| Formula | Space group | System | Method | Result |
|---|---|---|---|---|
| GaAl5SbAs5 | Pmm2 | +1.5% shear strain between [100] and [010] | r²SCAN+rVV10 | hole effective mass (harmonic mean over directions) 0.278 m0 |
| LiUFe4Sb4 | Cmmm | - | HSE06 | near-Fermi-level density of states (DOS, window half-width ≈ 0.2 eV) 0.264 states/eV per atom; spin polarization ratio near the Fermi energy -20.98 %; largest local magnetic moment (spin contribution) 2.944 μ_B |
| Ca2Ge4Se3S3 | P2/m | - | LDA | frequency of the lowest Γ-point optical mode (negative values denote imaginary frequencies) -71.87 cm-1 |
| AuCo2Sn2 | Pmma | - | mBEEF | calculated E_gap 0.00 eV |